First-principles data

Task: estimate the PBE0-D3(BJ)//ωB97X-D3(BJ) result for the gas-phase electron-impact dissociative ionization e + GaOF → GaO⁺ + F + 2e (remark: not checked against measurements).
Answer: thermodynamic threshold (T = 0 K) 14.27 eV

Task: estimate the PBE0-D3(BJ)//ωB97X-D3(BJ) result for the gas-phase dissociative ionization e⁻ + W(CO)3(PH3) → W(CO)3 + PH3⁺ + 2 e⁻ (remark: not checked against measurements).
Answer: thermodynamic threshold (T = 0 K) 11.36 eV

Task: estimate the ωB97M-V//ωB97X-D3(BJ) result for the dissociative (e,2e) reaction of gas-phase B(GeH$_3$)Cl$_2$ leading to neutral B(GeH$_3$)Cl and the Cl⁺ ion (remark: not checked against measurements).
Answer: thermodynamic threshold (T = 0 K) 18.15 eV

Q: What does CCSD(T)//ωB97X-D3(BJ) give for the gas-phase electron-impact dissociative ionization e + HCN → CN⁺ + H + 2e (parent molecule: hydrogen cyanide)?
A: The thermodynamic threshold (T = 0 K) is 19.38 eV.

Task: estimate the r2SCAN-D4//ωB97X-D3(BJ) result for the gas-phase dissociative ionization e⁻ + SnH2(PMe3) → SnH2 + PMe3⁺ + 2 e⁻ (remark: not checked against measurements).
Answer: thermodynamic threshold (T = 0 K) 8.84 eV

Task: estimate the r2SCAN-D4//ωB97X-D3(BJ) result for the gas-phase dissociative ionization e⁻ + nBu → CH3CH2CH2CH + H⁺ + 2 e⁻ (parent molecule: butyl radical) (remark: not checked against measurements; a ground state's spin is unsure).
Answer: thermodynamic threshold (T = 0 K) 18.06 eV

Task: estimate the PBE0-D3(BJ)//ωB97X-D3(BJ) result for the gas-phase dissociative electron attachment e⁻ + mmp → CH3OCH2C(O)CH3 + CH3⁻ (parent molecule: 1-methoxy-2-methyl-2-propoxyl radical) (remark: not checked against measurements).
Answer: thermodynamic threshold (T = 0 K) 0.40 eV

Task: estimate the PBE0-D3(BJ)//ωB97X-D3(BJ) result for the dissociative (e,2e) reaction of gas-phase FeOF$_2$ leading to neutral FeOF and the F⁺ ion (remark: not checked against measurements; the double hybrid and the other functionals disagree; a ground state's spin is unsure).
Answer: thermodynamic threshold (T = 0 K) 20.84 eV